TASK gives a near-interface indium vacancy at the Al₂O₃/In₀.₅Ga₀.₅As(001) interface with cation termination (cation-terminated In₀.₅Ga₀.₅As(001)/Al₂O₃, lower face, interface 2, 0.3 Å inside the In₀.₅Ga₀.₅As, 2 As + 3 O site coordination) (remark: one site in one model; a metastable level in HSE06; includes a wider rearrangement of the stack; the same calculation in HSE06 missed its lab check) a Fermi level position above the In₀.₅Ga₀.₅As VBM where the stable charge state changes between -2 and -3 of 0.71 eV.